compound  space group  system  theory  formation energy [eV]
nickel ultraphosphate  P-1, No. 2  neutral O vacancy defect (VO), O-rich  r²SCAN+U  3.84
HoBiTe₃  R3m, No. 160  neutral Te vacancy defect (VTe), Te-rich  r²SCAN+rVV10  2.11
SrZrGeO₅  C2/c, No. 15  neutral O vacancy defect (VO), O-rich  HSE06  4.14
ErTa₃C₄  Cmmm, No. 65  neutral C vacancy defect (VC), C-rich  r2SCAN  0.56